First-principles data

FeNi$_3$O$_4$ in Fmmm, orthorhombic by r2SCAN+U => theoretical density 6.52 g cm⁻³, energy above the convex hull of competing phases 47 meV/atom
Cu2MnIn in Fm-3m by phonons alone in PBEsol, with the spins held in order, at 300 K => electronic mean free path ℓ (300 K, phonon scattering only) 13.4 nm, phonon-limited electrical resistivity at room temperature 9.02 μΩ-cm
BLi$_3$N$_2$ in I4/mmm, tetragonal by r2SCAN+rVV10 => frequency of the lowest-lying optical mode 210 cm⁻¹, highest zone-centre phonon wavenumber with the longitudinal-optical (LO) correction 1803 cm⁻¹, combined spectral width of the hyperbolic regions 396 cm⁻¹
phase III KNO$_3$ by DFT-HSE06 => computed E$_g$ (direct) 5.19 eV, theoretical density 2.08 g cm⁻³, energy above the convex hull of competing phases -133 meV/atom [measured: KNO3 (niter, orthorhombic, Pnma): density 2.1 g/cm³]